Computed values

With SCAN, we obtain for monoclinic HfZrTi₄N₆ in C2, monoclinic (remark: doubtful: it includes the strain energy of another functional's geometry) an alloy formation enthalpy from the C2/c parent compounds HfTi₂N₃ and ZrTi₂N₃ of -0.118 meV atom⁻¹.